DFT results

Calculations on gallium-site zinc in Ga₂Ti₂O₇ (P2₁/c) (substituted fraction x = 1/8) with HSE06 hybrid DFT yield a substitution energy of 3.25 eV. Calculations on boron-site gallium in Pd₁₃B₂ (P-1) (substituted fraction x = 1/4) with PET-OMat-S (machine-learned potential) yield a substitution energy of 1.10 eV. With r2SCAN meta-GGA, we obtain for iridium-site sodium in L12 NbIr₃ (substituted fraction x = 1/24) a substitution energy of 3.58 eV. With r2SCAN+D3(BJ)-ATM, we obtain for mercury-site rhenium in wurtz-stannite Cu₂HgSiS₄ (substituted fraction x = 1/4) (remark: doubtful: it includes the strain energy of another functional's geometry) a substitution energy of 2.93 eV. With r2SCAN+SOC, we obtain for barium-site yttrium in BaLaTi₂O₆ (P4/mmm) (substituted fraction x = 1/4) (remark: doubtful: it includes the strain energy of another functional's geometry) a substitution energy of 1.03 eV. With r2SCAN meta-GGA, we obtain for W substituting for Sc in ScZrTe (P4/nmm) (1 in 8) a substitution energy of 3.89 eV. With r2SCAN meta-GGA, we obtain for Hg substituting for B in Mg3BN3 (P4/mmm) (1 in 8) (remark: doubtful) a substitution energy of 5.02 eV. Calculations on zinc-site indium in ordered Cd₀.₇₅Zn₀.₂₅Se (P-43m) (substituted fraction x = 1/4) with HSE06 hybrid DFT (remark: doubtful: it includes the strain energy of another functional's geometry) yield a substitution energy of 1.30 eV.